Calculations on O solute at an asymmetric (9 -5 -4 -3)/(-3 8 -5 -7) boundary (θ = 77°) in HCP Ru (lowest-energy configuration found, 2.17 solute atoms/nm²) with r²SCAN (remark: the solute changed the boundary's structure) yield a shortest O–Ru interatomic distance of 1.99 Å, a Bader charge averaged over the oxygen impurity atoms of -0.96 e and a mean Voronoi cell volume of solute O of 11.6 Å^3.